Simulation summary

With GGA-PBEsol, we obtain for Pb-site Li (Li_Pb) (site 2 of 4) in rhombohedral ordered PbSe0.625Te0.375 [No. 166] (with 4.17% lithium) a calculated width of the largest electronic gap close to E_F of 0.430 eV and a calculated HOMO-LUMO gap of 0.000 eV.